Computed values

Q: What does PET-MAD-S 1.6 (machine-learned potential) give for the (100) surface of YRhBi2 [P4/nmm] (6.8 Å film)?
A: The surface energy per unit area is 0.73 J/m².

Task: estimate the HSE06 result for the (101̄1) face of Au₆Cu₇ [R3̄m] (film 12.6 angstroms in thickness).
Answer: calculated band gap 0.00 eV

Task: estimate the LDA result for P substituting for Sb (site 2 of 3) in Al6AsSb5 [C2] (1 in 20) (remark: doubtful: it includes the strain energy of another functional's geometry).
Answer: ΔE_sub -0.56 eV

Task: estimate the PET-MAD-S 1.6 (machine-learned potential) result for VRu₃ [P6₃/mmc].
Answer: average volume per atom 13.5 Å³/atom